Simulation summary

r2SCAN+rVV10 predicts that NaPbBiS3 (P21/m) has a ΔE_f of -0.81 eV/atom.
r²SCAN gives Bi5Cu4S10 (C2/m) an ε″ (interband, 0.5 eV) of 5.1, an ε″ (interband, 0.75 eV) of 2.0, an ε″ (interband, 1 eV) of 1.2, an ε″ (interband, 1.25 eV) of 0.84, an ε″ (interband, 1.5 eV) of 2.1 and an ε″ (interband, 2 eV) of 7.0.
r²SCAN predicts that Au2 Li1 O4 Pd1 (No. 12) has an absorption cross section per unit volume of a small sphere in water from 400 to 700 nm of 14 μm²/μm³ and an absorption cross section per unit volume of a small sphere in water from 700 to 1350 nm of 11 μm²/μm³.
r²SCAN predicts that Np2Tc3Si4 (P21/c) has a mean Np Bader volume of 19.4 Å³, a mean Tc Bader volume of 17.3 Å³ and a mean Si Bader volume of 15.2 Å³.